Computed values

Fe-Co-Mn compound Fe3CoMn2 (No. 12), +1.6% isotropic strain within the (001) plane by HSEsol → mean density of states in a window of roughly ±0.2 eV centred on E_F 0.393 states/eV per atom, spin polarisation near the Fermi level -47.65 %, max. atomic spin moment m_s 3.560 μB
Ga4AlN2As3 (R3m) by PBEsol → mean density of states in a window of roughly ±0.2 eV centred on E_F 0.076 states/eV per atom
yttrium cobalt nickel silicide Y2CoNi4Si3 (No. 115), same cell size and shape as Y2CoNi4Ge3 by PBEsol → mean density of states in a window of roughly ±0.2 eV centred on E_F 0.836 states/eV per atom, spin polarisation near the Fermi level -22.73 %, max. atomic spin moment m_s 1.584 μB
Cu-Ag compound Cu2Ag7 (No. 162) by AM05 → mean density of states in a window of roughly ±0.2 eV centred on E_F 0.238 states/eV per atom
niobium selenide Nb5Se2 (No. 139), same cell size and shape as Nb5Te2 by mBEEF → mean density of states in a window of roughly ±0.2 eV centred on E_F 0.885 states/eV per atom
Ca-Y-Li-Pb compound CaYLi2Pb2 (No. 164), same cell size and shape as CaYLi2Sn2 by LDA → mean density of states in a window of roughly ±0.2 eV centred on E_F 0.467 states/eV per atom
Mn-Fe-Pt-Ni compound MnFePt3Ni3 (No. 12) by HSE06 → mean density of states in a window of roughly ±0.2 eV centred on E_F 0.261 states/eV per atom, spin polarisation near the Fermi level -20.06 %, G_Hill 64.44 GPa, E_VRH 171.3 GPa, max. atomic spin moment m_s 4.257 μB, isotropic Poisson ratio (VRH) 0.329
SnAu2SbBi2 (No. 8), at 1 gigapascals by PBEsol → mean density of states in a window of roughly ±0.2 eV centred on E_F 0.317 states/eV per atom
Fe-Pt-Ni compound FePtNi3 (No. 44), same cell size and shape as FeCoNi3 by HSE06 → mean density of states in a window of roughly ±0.2 eV centred on E_F 0.396 states/eV per atom, spin polarisation near the Fermi level -44.49 %, max. atomic spin moment m_s 3.259 μB
calcium copper oxide CaCuO2 (No. 11), at 4 gigapascals by r²SCAN+D3(BJ) → mean density of states in a window of roughly ±0.2 eV centred on E_F 0.229 states/eV per atom
tantalum palladium sulfide Ta2PdS6 (No. 12), -1.5% isotropic strain within the (001) plane by rVV10 → mean density of states in a window of roughly ±0.2 eV centred on E_F 0.152 states/eV per atom, E(ε) − E(0) 3.472 meV/atom, average in-plane stress (tensile positive) -1.880 GPa
tetragonal chromium monoboride (No. 141) by PBEsol → mean density of states in a window of roughly ±0.2 eV centred on E_F 0.529 states/eV per atom
Ru-Au-Al compound RuAu3Al4 (No. 123) by HSE06 → mean density of states in a window of roughly ±0.2 eV centred on E_F 0.339 states/eV per atom, elastic stiffness coefficient c11 219.5 GPa, elastic stiffness coefficient c12 95.02 GPa, elastic stiffness coefficient c13 159.8 GPa, elastic stiffness coefficient c33 143.2 GPa, elastic stiffness coefficient c44 47.05 GPa
La3O (P6322) by PBEsol → mean density of states in a window of roughly ±0.2 eV centred on E_F 1.200 states/eV per atom, G_Hill 18.70 GPa, E_VRH 49.92 GPa, elastic stiffness coefficient c11 73.56 GPa, elastic stiffness coefficient c12 39.71 GPa, elastic stiffness coefficient c13 37.53 GPa
diniobium carbide (No. 164), +2% isotropic strain within the (11-20) plane by vdW-DF2 → mean density of states in a window of roughly ±0.2 eV centred on E_F 0.403 states/eV per atom, mean Fermi velocity ⟨v_F⟩ 2.818 10⁵ m/s, E(ε) − E(0) 14.08 meV/atom, average in-plane stress (tensile positive) 7.440 GPa
tantalum molybdenum silicide Ta3MoSi2 (No. 42) by PBEsol → mean density of states in a window of roughly ±0.2 eV centred on E_F 0.790 states/eV per atom
Ta-Nb-Ru-Co compound Ta3NbRu3Co (No. 38) by AM05 (remark: doubtful: the average over energy may be far from the value at the Fermi level itself, and can even change the other way) → mean density of states in a window of roughly ±0.2 eV centred on E_F 0.891 states/eV per atom
FePtF6 (R-3) by r2SCAN → mean density of states in a window of roughly ±0.2 eV centred on E_F 0.289 states/eV per atom, spin polarisation near the Fermi level -100 %, max. atomic spin moment m_s 4.033 μB
Pd-Au-Ag-Sn compound PdAuAg2Sn6 (No. 3) by mBEEF → mean density of states in a window of roughly ±0.2 eV centred on E_F 0.381 states/eV per atom
Ni-In compound Ni2In (No. 63), uniaxial [100] strain of -1.5% by r²SCAN-L → mean density of states in a window of roughly ±0.2 eV centred on E_F 0.719 states/eV per atom
1T-PtSe2 (P-3m1) by LDA (remark: doubtful: it relaxed to a cell whose proportions differ from the given one's by over 8%) → mean density of states in a window of roughly ±0.2 eV centred on E_F 0.275 states/eV per atom, mean Fermi velocity ⟨v_F⟩ 4.933 10⁵ m/s
gold tin indium antimonide AuSn4InSb4 (No. 3), uniaxial [001] strain of -0.5% by rev-vdW-DF2 (remark: doubtful) → mean density of states in a window of roughly ±0.2 eV centred on E_F 0.486 states/eV per atom
Rh-Ti compound RhTi7 (No. 225) by PBEsol (remark: doubtful: the average over energy may be far from the value at the Fermi level itself, and can even change the other way) → mean density of states in a window of roughly ±0.2 eV centred on E_F 1.727 states/eV per atom
niobium antimonide Nb5Sb (No. 65) by r²SCAN+SOC → mean density of states in a window of roughly ±0.2 eV centred on E_F 0.766 states/eV per atom